First-principles data

optB88-vdW//rev-vdW-DF2 gives OH adlayer on Al-terminated D0_23 ZrAl3(110) (slab cell with a surface area of 1.47 nm²) (remark: not checked against measurements; the surface itself rearranges; at best metastable in rev-vdW-DF2; may be far too high, as forms that rebuild the surface were set aside) an average formation energy per adsorbate at a coverage of 19.0 nm⁻², relative to gas-phase H2O and H2 of -1.38 eV.